Simulation summary

SevenNet-0 (machine-learned potential) run on BaV3O8 (space group C2/m, #12) finished: volume = 15.9 Å³/atom